Cs4K3LiBr8 (R-3m); DFT-HSE06; computed E_g (with SOC): 5.18 eV